DFT results

a collision-limit estimate on ωB97M(2)//PBE0-D3(BJ) run on gas-phase reaction [Zr(OH)4]2 → 2 Zr(OH)4 (remark: not checked against measurements) finished: log₁₀ of the upper-bound high-pressure-limit rate coefficient in s⁻¹ at 200 °C = 6.3, log₁₀ of the upper-bound high-pressure-limit rate coefficient in s⁻¹ at 300 °C = 9.0, log₁₀ of the upper-bound high-pressure-limit rate coefficient in s⁻¹ at 400 °C = 10.9